the gas-phase dissociation TiCl4⁺ → TiCl3 + Cl⁺ by ωB97M-V//ωB97X-D3(BJ) (remark: not checked against measurements) → ΔE of dissociation at 0 K 5.28 eV